DFT results

With DFT-HSE06, we obtain for a near-interface V_N–O defect in the Al2O3/GaN(0001) stack (0.9 Å inside GaN from interface 2, Al2O3/GaN on the (000-1) N face) (remark: one site in one model; shallow levels aren't counted) a stable charge across the gap of GaN of 1 e.
With DFT-r2SCAN, we obtain for Mg on Ga's site near the interface of pseudomorphic Al0.25Ga0.75N on GaN(0001) (4.0 Å into the Al0.25Ga0.75N from interface 1, the Ga face, (0001), of GaN against Al0.25Ga0.75N) (remark: one site in one model; shallow levels aren't counted) a stable charge across the gap of GaN of -1 e.
Calculations on an N dangling bond (backed by two Si and one Ga) with O in place of the N near the interface of Si3N4 on the polar faces of GaN (1.3 Å into the amorphous Si3N4 from interface 1, the Ga face, (0001), of GaN against Si3N4) with DFT-HSE06 (remark: one site in one model; shallow levels aren't counted) yield a stable charge across the gap of GaN of 0.00 e.
Calculations on an O vacancy with added F near the interface of Al2SiO5 on GaN(0001) (1.1 Å into the amorphous Al2SiO5 from interface 2, the N face, (000-1), of GaN against Al2SiO5) with DFT-HSE06 (remark: one site in one model; shallow levels aren't counted) yield a stable charge across the gap of GaN of 1 e.
Calculations on oxygen vacancy (V_O) in the vicinity of the HfO2/GaN(0001) interface (a-HfO2/GaN(0001) Ga-face, interface 1, 3.3 Å into the a-HfO2, site bonded to 4 Hf) with DFT-r2SCAN (remark: one site in one model; shallow levels aren't counted; the defect moves or rebonds away from this site; a lower structure may be missing) yield a stable charge across the gap of GaN of 2 e.